Ni<sub>3</sub>Zn<sub>2</sub>As [R-3m]
functional: optB88-vdW
formation energy: -0.14 eV per atom

Na<sub>2</sub>KP [Pmmn], +1.5% biaxial strain in the (001) plane, other dimensions held
functional: SCAN
theoretical smallest direct gap: 0.646 eV

VCuLi2S3Se [Cm]
functional: r2SCAN+SOC
energy of mixing from Cu3VS3Se and Li3VS3Se in the R3m structure: -3.738 meV/atom

NbZr2C [Cmcm]
functional: r2SCAN
lowest optical phonon at the zone centre (negative if imaginary): 68.72 cm⁻¹